DFT results

NH4SnI5 [P-42m] was studied in r²SCAN, where its formation energy per atom equals -0.41 eV per atom.